First-principles data

HSE06 predicts that mercuric fluoride (Pnma, #62) has a calculated band gap of 2.71 eV.